Simulation summary

Task: estimate the r2SCAN ΔSCF on r2SCAN+rVV10 geometries result for a surface O atom (bonded to H and Si, and to In of the adsorbate; donating an H bond to O; 0.1 Å below the adsorbate-free surface's top heavy atom) beside the adsorbed product of the step O-InCl2* + Sb(SiMe3)3 → O-InCl(Sb(SiMe3)2)* + SiMe3Cl (earlier: InCl3 monomer binds at O-H and loses Cl as HCl) on α-cristobalite SiO2(101) with 4.9 single silanols per nm² (coverage 0.61 per nm²) (remark: its lab check passed, but had no case like this; the product may have lower forms; less sure, as electrons probably drifted into a level that the hole pulls down).
Answer: O 1s binding energy (referenced to the vacuum level of the adsorbate-free surface, calibrated to one measured line) 539.14 eV, O 1s CLS relative to the substrate component 1.17 eV and O 1s XPS shift due to final-state effects, measured from the substrate's own peak -0.12 eV

Q: What does PBEsol ΔSCF on r2SCAN+rVV10 geometries give for an O atom (in C4H11O3Si; bonded to C and Si, and to Hf of the surface; one of 2 alike) of the adsorbed product of the step O-Si(OEt)3* + H2O → O-Si(OH)(OEt)2* + EtOH (earlier: Si(OEt)4 binds at O-H and loses OEt as EtOH) on hydroxylated m-HfO$_2$(-111) with terminal and bridging OH coverages of 2.3 and 2.3 nm⁻² (coverage 0.76 per nm²) (remark: its lab check passed, but had no case like this; the product may have lower forms)?
A: The O 1s binding energy (referenced to the vacuum level of the adsorbate-free surface, calibrated to one measured line) is 537.33 eV and the O 1s CLS relative to the substrate component is 1.98 eV.